Ca₂LaMoO₆ [P2₁/c, No. 14] by r2SCAN+U -> La 5d PDOS per atom integrated over occupied states 1.2, centroid of the occupied La 5d PDOS (E_VBM = 0) -4.05 eV, La 4f PDOS per atom integrated over occupied states 0.3, centroid of the occupied La 4f PDOS (E_VBM = 0) -2.95 eV, Mo 4d PDOS per atom integrated over occupied states 3.5, centroid of the occupied Mo 4d PDOS (E_VBM = 0) -4.92 eV
Sc2Mg3Al3 [Pm] by DFT-r2SCAN -> Sc 3d PDOS per atom integrated over occupied states 2.2, occupied Sc 3d band centre relative to EF -1.42 eV, Al 3p PDOS per atom integrated over occupied states 2.8, occupied Al 3p band centre relative to EF -2.56 eV
TiV2O6 [Cm] by r2SCAN+U -> Ti 3d PDOS per atom integrated over occupied states 1.9, centroid of the occupied Ti 3d PDOS (E_VBM = 0) -4.72 eV, V 3d PDOS per atom integrated over occupied states 2.9, centroid of the occupied V 3d PDOS (E_VBM = 0) -3.72 eV, O 2p PDOS per atom integrated over occupied states 4.9, centroid of the occupied O 2p PDOS (E_VBM = 0) -4.04 eV
NbCrP [P-62m, No. 189] by DFT-r2SCAN -> Nb 4d PDOS per atom integrated over occupied states 4.4, occupied Nb 4d band centre relative to EF -3.10 eV, Cr 3d PDOS per atom integrated over occupied states 5.2, occupied Cr 3d band centre relative to EF -2.12 eV, P 3p PDOS per atom integrated over occupied states 3.6, occupied P 3p band centre relative to EF -5.26 eV